DFT results

Within r²SCAN, the Ta_{i} defect in α-AlF3 (remark: this charge state isn't settled) is found to have a tantalum Bader net charge at a total defect charge of +3 of 2.29 e.
Within r2SCAN+rVV10, a Ta atom (bonded to 5 N) of intact adsorbed Ta(NMe2)5 on Ir(111), with a quarter layer of O in fcc hollows (2×2) (coverage 0.98 per nm²) (remark: at best metastable, as a reacted form is lower) is found to have a minimum bond distance r_min(Ta–N) of 1.98 Å, a largest bond length d(Ta–N) of 2.08 Å and a z coordinate relative to the highest non-hydrogen atom of the slab without adsorbate of 3.3 Å.
Pt5AgP in No. 123 (r2SCAN structure) was studied in GGA-PBEsol (remark: the lattice has imaginary phonons at 295 K in one or more functionals), where its average Fermi velocity equals 5.18 ×10⁵ m/s.
A Si dangling bond (backed by three Si, a centre of the Pb family) with N in place of the Si near the interface of SiO2 on Si0.75Ge0.25(110) strained to Si (0.8 Å into the Si0.75Ge0.25 from interface 2) was studied in r²SCAN (remark: one site in one model; shallow levels aren't counted), where its charge state stable throughout the band gap of Si0.75Ge0.25 equals 0.00 e.